Simulation summary

We ran ωB97M-V/SMD//B3LYP-D4 on the aqueous cleavage of the Si-O bond of Si(C2H5)(CH3)2-OSiH3 (a cluster model of a silylated oxide or low-k film) by water (model with 3 extra explicit waters, reacting directly in pure water without forming an adduct) (remark: this method missed its lab check) and found that its electronic energy ΔE of the prereaction complex referenced to the free reactants is -27.0 kJ/mol, its electronic energy of the transition state relative to the separated reactants (Si-O forms and Si-O breaks) is 98.0 kJ/mol and its electronic energy of the exit-channel complex relative to the separated-reactant asymptote is -15.8 kJ/mol.